Calculated properties

ordered La2Os2Al0.5Ga0.5 [C2] was studied in HSE06, where its average volume per atom equals 22.5 Å3/atom.
Ir8 Mg1 [I4/mmm] was studied in MACE-MPA-0 (machine-learned potential) (remark: without LO-TO splitting), where its highest optical phonon frequency at Γ equals 318 1/cm.